Computed values

low-density amorphous InGaZnO4 (5.24 g/cm³), Ga atom (bonded to 4 O at 1.80 to 1.87 Å), quenched structure 3, no defects by LAK on r2SCAN geometries (remark: such values missed their lab check; a learned potential made the glass) => nuclear quadrupole coupling constant C_Q of ⁷¹Ga -15.6 MHz